Calculations on an O atom (neighbours In at 2.13 Å (which has 5 O), Ga at 2.17 Å (5 O), In at 2.21 Å (5 O), In at 2.25 Å (6 O); 2.35 Å from the defect) at an O vacancy (charge +2; the missing O was bonded to 3 In and 1 Zn; nearest metals In at 2.2 Å, In at 2.4 Å, Zn at 2.5 Å, In at 2.5 Å and Zn at 3.1 Å) in glassy InGaZnO4 (1 eV broadening applied, energy calibrant: measured ZnO peak) with r2SCAN with a full core hole (remark: such values missed their lab check; a learned potential made the glass) yield an oxygen K-edge XAS onset (0.25 Mb cross-section threshold) of 531.32 eV, an O K-edge XAS centroid (528–548 eV) of 538.13 eV, an O K-edge XANES peak energy (peak 1 of 2) of 532.4 eV and an O K-edge absorption peak energy (2nd of 2 peaks) of 538.9 eV.